First-principles data

| compound | space group | case | functional | remark | result |
|---|---|---|---|---|---|
| CH2CNH adsorbed on Cu(111) | - | - | optB88-vdW//rev-vdW-DF2 | the same calculation in rev-vdW-DF2 missed its lab check | adsorption energy (negative if bound) -0.73 eV; formation energy (against CH4(g), NH3(g) and H2(g)) 3.50 eV |
| a-InGaO (In:Ga = 3:1) | - | In atom (with a share of the trapped electrons; neighbours O at 2.08, 2.12, 2.27 and 2.29 Å; nearest metal In at 3.04 Å; 1.71 Å from the defect) at an O vacancy (charge 0; the missing O was bonded to 3 In; nearest metals In at 1.7 Å, In at 2.0 Å, In at 2.1 Å, In at 3.7 Å and In at 3.7 Å) | r²SCAN | such values missed their lab check, which had only other elements; a learned potential made the glass; the structure isn't a minimum in HSE06; it may ionize in a larger cell | quadrupole coupling C_Q of ¹¹⁵In 284 MHz; field-gradient asymmetry η 0.78 |
| hydroxylated α-cristobalite SiO₂(101) (single silanols, 4.9 OH/nm²) | - | reaction O-H* + InCl3 → O-InCl2* + HCl (first ligand exchange), cell area 1.63 nm² | HSE06-D3(BJ)//r2SCAN+rVV10 | r2SCAN+rVV10 missed its lab check on barriers | activation barrier (from the adsorbed state) 0.76 eV; transition-state energy (relative to the separated reactants) -0.60 eV; reverse barrier (from the adsorbed products) 0.11 eV; overall barrier (largest rise from any state to a later one, desorption included) 1.11 eV |
| the aqueous oxidation of the Ge-Ge bond of Ge(GeH3)2F-GeH3 (a cluster model of germanium) by H2O2 | - | 3 further explicit waters, etchant at 1 mol/L, multistep oxidation | PBE0-D3(BJ)/SMD//B3LYP-D4 | this method missed its lab check; in ωB97M-V/SMD it lies below a neighboring minimum, so is no barrier from that side | Gibbs energy of the first transition state relative to the separated reactants (Ge-O forms and 2 H transfers, 25 °C) 71.1 kJ/mol |
| two-atom system of uncharged Sr and Tc in free space | - | zero of energy at infinitely separated atoms, lowest electronic state obtained | scalar-relativistic PBE0 | not checked against measurements | interaction energy (2.2 Å apart) -0.285 eV; interaction energy (2.4 Å apart) -0.715 eV |
| two-atom system of uncharged Cl and Y in free space | - | zero of energy at infinitely separated atoms, lowest electronic state obtained | scalar-relativistic LDA | not checked against measurements | interaction energy (0.2 Å apart) 11960.1 eV; interaction energy (0.25 Å apart) 7313.4 eV; interaction energy (0.3 Å apart) 4779.6 eV; interaction energy (0.35 Å apart) 3313.4 eV; interaction energy (0.4 Å apart) 2387.2 eV; interaction energy (0.45 Å apart) 1708.7 eV |
| the (201) twin boundary in monoclinic HfO2 | - | - | r²SCAN | - | shortest Hf-Hf distance 3.12 Å; shortest Hf-O distance 1.96 Å; shortest O-O distance 2.47 Å |
| GeTe | R3m | polar rhombohedral structure, in tension along [10-10], other stresses relaxed | r²SCAN | - | shortest Ge-Te distance (among the unstrained crystal's neighbours, at the highest stress) 2.8 Å; longest Ge-Te distance (among the unstrained crystal's neighbours, at the highest stress) 3.33 Å |
| non-crystalline In–Ga–Zn oxide with [In]:[Ga]:[Zn] = 3:1:2 | - | In atom (bonded to 6 O; to 5 O without the defect; 3.45 Å from the defect) at interstitial H (charge -1; as H on metal; nearest metals Zn at 1.7 Å, Zn at 1.7 Å, In at 3.0 Å, In at 3.2 Å and Ga at 3.3 Å) | r²SCAN | not checked against measurements; a learned potential made the glass; the structure isn't a minimum in HSE06; usually not the lowest form at this charge; includes a lasting rearrangement of the glass; without the cell's charged background, about 0.2 eV higher per unit of positive charge; with the core hole its sign may differ | initial-state In 1s binding-energy shift (relative to its element's mean in the defect-free film) 0.35 eV; initial-state In 1s binding-energy shift (relative to the same atom without the defect) -0.11 eV |
| gas-phase reaction TaH4 → TaH3 + H | - | - | a collision-limit estimate on PBE0-D3(BJ) | not checked against measurements; spin-orbit coupling is treated only roughly | log10 of an upper bound on the high-pressure rate constant in s⁻¹ (200 °C) -15.7; log10 of an upper bound on the high-pressure rate constant in s⁻¹ (300 °C) -10.1; log10 of an upper bound on the high-pressure rate constant in s⁻¹ (400 °C) -6.1 |
| InGaZnO₄ | P2/m | missing O atom paired with Si on the Ga site, Ga and Zn ordered in rows, charge +1, C1 but nearly Cs symmetry, local vibrational mode: the 4th highest of 4, mostly of atoms other than the defect's Si | r²SCAN | its lab check passed, but had no case like this | isotope shift of the harmonic wavenumber (³⁰Si in place of ²⁸Si at the defect's Si) -2.0 cm-1 |
| gaseous SnOCl2 | - | name: dichlorooxotin | ωB97X-D3(BJ) | - | harmonic wavenumber (mode 1 of 6 in ascending order) 124 cm-1; harmonic wavenumber (mode 2 of 6 in ascending order) 140 cm-1; harmonic wavenumber (mode 3 of 6 in ascending order) 148 cm-1; harmonic wavenumber (mode 4 of 6 in ascending order) 402 cm-1; harmonic wavenumber (mode 5 of 6 in ascending order) 404 cm-1; harmonic wavenumber (mode 6 of 6 in ascending order) 865 cm-1 |